Computed values

Formula & Symmetry & Case & Functional & Magnetic moment of V [μB] \\
\hline
tetragonal TiTaN$_2$ & #141 & substitutional vanadium impurity at the Ta site, an ordered alloy & RPBE on r2SCAN geometries & 0.83 \\